Calculated properties

LDA run on Sn2Ag3Au4 (space group C2/m, No. 12) (remark: doubtful: it includes the strain energy of another functional's geometry) finished: ΔHf = -0.07 eV per atom
SevenNet-0 (machine-learned potential) run on Hg3BeS4 (space group P-43m, No. 215) finished: ΔHf = -0.30 eV per atom
LDA run on Cs6K4AgAuBi4 (space group C2/m) (remark: doubtful: it includes the strain energy of another functional's geometry) finished: ΔHf = -0.44 eV per atom
SevenNet-0 (machine-learned potential) run on Sn2IrRhBa (space group P4/nmm, No. 129) finished: ΔHf = -0.57 eV per atom
r2SCAN run on Pd4Au2Cu5 (space group C2/m) finished: ΔHf = -0.11 eV per atom
SCAN run on Sc2Zr2Se5S (space group Pm) (remark: doubtful: it includes the strain energy of another functional's geometry) finished: ΔHf = -1.73 eV per atom
PBEsol run on HgSiO3 (space group R-3c, No. 167) finished: ΔHf = -1.58 eV per atom
PBEsol run on W4V8Zr4C5N3 (space group Fmm2, No. 42) finished: ΔHf = -0.53 eV per atom